Computed values

DFT-PBEsol gives rhombohedral V₇Fe₆ in R3̄m a calculated density of 7.560 g cm⁻³, a mean nearest-neighbour distance of 2.356 Å, an a of 4.657 Å, a c of 24.26 Å and a mean radius of the first coordination shell around the vanadium site of 2.658 Å.
DFT-PBEsol gives rock-salt InN (+1.5% isotropic strain within the (001) plane) a calculated density of 8.365 g cm⁻³, a mean nearest-neighbour distance of 2.296 Å, a shortest bond length from In to its first coordination sphere of 2.296 Å, a longest In–X distance (X = first-shell neighbor) of 2.360 Å and an out-of-plane strain ε⊥ for the (001) orientation of -1.259 %. In the lab, unstrained InN (P63mc) shows a density of 6.89 g/cm³ (298 K, Archimedean displacement).
DFT-PBEsol gives IrCoAl2 in P4/mmm a calculated density of 10.20 g cm⁻³, a mean nearest-neighbour distance of 2.502 Å, an a of 2.925 Å, a c of 5.806 Å and a mean Ir-site bond distance (CN = 8) of 2.579 Å.
DFT-PBE gives AlSb in Cmcm a calculated density of 5.134 g cm⁻³, a mean nearest-neighbour distance of 2.811 Å, an a of 5.658 Å, a b of 6.481 Å, a c of 5.248 Å and a shortest interatomic distance involving Al of 2.811 Å. In the lab, AlSb (F-43m) shows a density of 4.218 g/cm³ (298 K).
DFT-PBE predicts that cubic Li₂CuGe in F4̄3m has a calculated density of 4.631 g cm⁻³, a mean nearest-neighbour distance of 2.595 Å, an a of 5.993 Å and a mean Cu-site bond distance (CN = 8) of 2.595 Å.
DFT-PBEsol gives rhombohedral Y₂ScBiO₆ in R3 a calculated density of 6.233 g cm⁻³, a mean nearest-neighbour distance of 2.171 Å, an a of 5.714 Å, a c of 14.92 Å and a mean Y-site bond distance (CN = 6) of 2.274 Å.
DFT-PBEsol predicts that Mg2SiO4 in Fd-3m (-1% uniaxial strain along [001]) has a calculated density of 3.564 g cm⁻³, a mean nearest-neighbour distance of 1.778 Å, a shortest bond length from O to its first coordination sphere of 1.671 Å, a longest O–X distance (X = first-shell neighbor) of 1.671 Å and an avg. transverse strain εT of 0.264 %. When unstrained Mg2SiO4 (ringwoodite (γ, spinel), Fd-3m) is measured, the density is 3.55 g/cm³.
DFT-PBEsol predicts that cubic Zr₂Ga₆C in Fm3̄m has a calculated density of 7.062 g cm⁻³, a mean nearest-neighbour distance of 2.326 Å, an a of 8.322 Å and a mean Zr-site bond distance (CN = 12) of 2.943 Å.
DFT-PBE predicts that tetragonal CaPbRu₂O₆ in I4̄2m has a calculated density of 7.443 g cm⁻³, a mean nearest-neighbour distance of 2.102 Å, an a of 5.506 Å, a c of 8.028 Å and a mean Ca-site bond distance (CN = 8) of 2.590 Å.
DFT-PBEsol gives Ni2NF in R3m a calculated density of 5.675 g cm⁻³, a mean nearest-neighbour distance of 1.828 Å, an a of 3.045 Å, a c of 16.45 Å and a mean radius of the first coordination shell around the nickel site of 1.774 Å.
DFT-PBEsol gives MgTa2O6 in P-421m a calculated density of 7.709 g cm⁻³, a mean nearest-neighbour distance of 1.925 Å, an a of 4.714 Å and a c of 9.349 Å.
DFT-PBEsol predicts that hexagonal FeTe in P63/mmc (started as Pnma) has a calculated density of 8.813 g cm⁻³, a mean nearest-neighbour distance of 2.557 Å, an a of 4.005 Å, a c of 4.978 Å and a shortest interatomic distance involving Fe of 2.489 Å. As measured, it has a = 3.8, c = 5.651 Å (NiAs type, 298 K). As measured, FeTe (P4/nmm) has a density of 6.8 g/cm³.
DFT-r2SCAN gives cubic CaTiO₃ a calculated density of 3.930 g cm⁻³, a mean nearest-neighbour distance of 2.089 Å, an a of 3.858 Å and a mean Ti-site bond distance (CN = 6) of 1.929 Å. Measurements on it find a = 3.85 Å (cubic perovskite, pseudocubic). Measurements on CaTiO3 (Pnma) find a density of 4 g/cm³.
rev-vdW-DF2 gives trigonal Sn₄SiC₃ in P3m1 a calculated density of 6.207 g cm⁻³, a mean nearest-neighbour distance of 2.199 Å, an a of 3.530 Å, a c of 13.36 Å and a mean Sn-site bond distance (CN = 3) of 2.382 Å.
DFT-PBEsol gives tetragonal CdSnO₂Se in P4/mmm a calculated density of 6.509 g cm⁻³, a mean nearest-neighbour distance of 2.302 Å, an a of 3.950 Å, a c of 5.594 Å and a mean Sn-site bond distance (CN = 4) of 1.975 Å.
DFT-PBEsol predicts that cubic CuV₂Se₄ in Fd3̄m has a calculated density of 5.909 g cm⁻³, a mean nearest-neighbour distance of 2.377 Å, an a of 10.27 Å and a mean V-site bond distance (CN = 6) of 2.510 Å.